the Bethe-Salpeter equation (on r²SCAN's bands) run on Li2SiF6 in P-31m, No. 162 finished: Eb^BSE (lowest singlet exciton) = 2.238 eV, splitting between the lowest singlet and the lowest bright exciton = 287 meV, total oscillator strength f_tot of the first bright exciton = 5.45 per nm³, oscillator strength f of the lowest-energy bright exciton, maximized over light polarization = 16.3 per nm³, exciton singlet–triplet splitting = 429.5 meV
the Bethe-Salpeter equation (on r²SCAN's bands) run on Cs2NaAcI6 in P2_1/c, No. 14, gap: HSE06 finished: Eb^BSE (lowest singlet exciton) = 1.263 eV, splitting between the lowest singlet and the first non-dark singlet = 87 meV, exciton singlet–triplet splitting = 177.0 meV